DFT results

According to DFT-PBEsol, the band of the O-H stretch of OH bonded to Si (2 modes per cell) at the reacting site before the step O-H* + SiH3(NiPr2) → O-SiH3* + HNiPr2 on hydroxylated α-cristobalite SiO<sub>2</sub>(101) (single silanols, 4.9 OH/nm²) (1.6 nm² cell) (remark: such values missed their lab check in r2SCAN+rVV10) has an ω<sub>harm</sub> (intensity-weighted mean) of 3588 1/cm.
At the rev-vdW-DF2 level, the band of the symmetric B-H stretch of BH2 bonded to two Si (one mode per cell) at the reacting site after the step B2H6(g) → BH3* + BH3(g) (at the two atoms of one dimer (bare Si and bare Si)) on (2×1) Si(001) with H termination everywhere else (2.4 nm² cell) (remark: the product may have lower forms) shows an ω<sub>harm</sub> of 2456 1/cm.
According to DFT-PBEsol, the band of the N-H stretch of weakly hydrogen-bonded NH bonded to two Si (mixed with the antisymmetric N-H stretch of NH2 bonded to Hf and Si; one mode per cell) at the reacting site after the step N-H* + Hf(NEtMe)4 → N-Hf(NEtMe)3* + HNEtMe on β-Si3N4(0001) with 6.0 NH2 and 6.0 NH per nm² (1.5 nm² cell) (remark: such values missed their lab check in r2SCAN+rVV10; the product may have lower forms) has an ω<sub>harm</sub> of 3407 1/cm.